First-principles data

Q: What does r2SCAN-L give for MoRh3Al2 (space group P4/mmm) (remark: doubtful: it includes the strain energy of another functional's geometry)?
A: The E<sub>form</sub> is -0.7 eV per atom.

Q: What does SevenNet-0 (machine-learned potential) give for TiPdGe (space group Pnma)?
A: The E<sub>form</sub> is -0.8 eV per atom.

Task: estimate the OFR2 result for Sr2ZrPdO6 (space group Fm-3m).
Answer: E<sub>form</sub> -2.5 eV per atom

Q: What does r2SCAN give for Pb<sub>4</sub>SnSTe<sub>4</sub> (space group I4mm)?
A: The E<sub>form</sub> is -0.5 eV per atom.